{"compound": "zircon-type hafnium silicate", "system": "F–Y complex (FO–YHf), charge -1, spin 1/2, about Cs symmetry, nucleus: O with 1 Si at 1.64 Å and 2 Hf at 2.08 to 2.28 Å, 1.64 Å from the atom with the most spin, mean of 2 alike", "method": "r2SCAN on HSE06 geometries", "remark": "this charge is never the stable one", "¹⁷O quadrupole coupling constant [MHz]": 2.90, "spin-up minus spin-down electron count in the atom's Voronoi cell [electrons]": 0.059}
{"compound": "monoclinic HfO2", "space_group": "P21/c", "system": "W on Hf's site next to interstitial O, charge -1, spin 1/2, about C1 symmetry, nucleus: O with 3 Hf at 2.17 to 2.27 Å and 1 W at 2.25 Å, 2.25 Å from the atom with the most spin", "method": "r2SCAN on HSE06 geometries", "¹⁷O quadrupole coupling constant [MHz]": -2.06, "spin-up minus spin-down electron count in the atom's Voronoi cell [electrons]": 0.024}
{"compound": "alpha-quartz silica", "space_group": "P3221, #154", "system": "Zr–Na complex (Zr_Si–Na_i), charge 0, spin 1/2, about C1 symmetry, nucleus: O with 2 Si at 1.62 Å, 3.03 Å from the atom with the most spin", "method": "r2SCAN on HSE06 geometries", "remark": "this charge is never the stable one", "¹⁷O quadrupole coupling constant [MHz]": -4.92, "spin-up minus spin-down electron count in the atom's Voronoi cell [electrons]": 0.033}
{"compound": "α-alumina", "space_group": "R-3c, #167", "system": "Y–vacancy complex (YAl–VAl), charge 0, spin 1/2, about C1 symmetry, nucleus: O with 3 Al at 1.87 to 1.98 Å, with the most spin", "method": "r2SCAN on HSE06 geometries", "remark": "a lower, rearranged state exists", "¹⁷O quadrupole coupling constant [MHz]": -11.3, "spin-up minus spin-down electron count in the atom's Voronoi cell [electrons]": 0.714}
{"compound": "anatase TiO2", "space_group": "I41/amd", "system": "Al on Ti's site next to N on O's site, charge +1, spin 1/2, about Cs symmetry, nucleus: O with 1 Al at 1.89 Å and 2 Ti at 1.90 to 1.96 Å, 2.66 Å from the atom with the most spin, mean of 2 alike", "method": "r2SCAN on HSE06 geometries", "¹⁷O quadrupole coupling constant [MHz]": -0.90, "spin-up minus spin-down electron count in the atom's Voronoi cell [electrons]": 0.014}
{"compound": "monoclinic gallium oxide", "system": "In–vacancy complex (InGa–VGa), charge -2, spin 1/2, on the Ga site with 4 O at a mean 1.84 Å and the Ga site with 6 O at a mean 2.00 Å, about Cs symmetry, nucleus: O with 4 Ga at 1.87 to 2.10 Å, 2.72 Å from the atom with the most spin, mean of 2 alike", "method": "r2SCAN on HSE06 geometries", "¹⁷O quadrupole coupling constant [MHz]": -2.18, "spin-up minus spin-down electron count in the atom's Voronoi cell [electrons]": 0.033}
{"compound": "monoclinic zirconia", "system": "Hf–La complex (HfZr–LaZr), charge 0, spin 1/2, about C1 symmetry, nucleus: O with 3 Zr at 2.06 to 2.16 Å, 4.96 Å from the atom with the most spin", "method": "r2SCAN on HSE06 geometries", "remark": "a lower, rearranged state exists", "¹⁷O quadrupole coupling constant [MHz]": -0.55, "spin-up minus spin-down electron count in the atom's Voronoi cell [electrons]": 0.018}
{"compound": "MgO", "space_group": "Fm-3m", "system": "Na on Mg's site next to a vacancy of O, charge 0, spin 1/2, about C4v symmetry, nucleus: O with 6 Mg at 2.09 to 2.14 Å, 3.67 Å from the atom with the most spin, mean of 4 alike", "method": "r2SCAN on HSE06 geometries", "remark": "the sign means little, as η is near 1", "¹⁷O quadrupole coupling constant [MHz]": -0.60}